Computed values

When Mg2ZnV2O8 (I-4, tetragonal) (temperature: 200) is calculated with HSE06, the HSE06 BTE lattice thermal conductivity κL in the best-conducting direction at 200 K is 1.59 W/(m K), the isotopically pure mean κL at 200 K (HSE06, BTE) is 1.37 W/(m K), the four-phonon scattering fraction for heat-carrying phonons at 200 K (BTE, HSE06) is 14.3 %, the phonon mean free path at 50% cumulative lattice thermal conductivity at 200 K (BTE, HSE06) is 5.8 nm, the lattice thermal conductivity along the a axis at 200 K from the Boltzmann transport equation with HSE06 is 1.59 W/(m K) and the κL along b at 200 K (BTE, HSE06) is 1.59 W/(m K).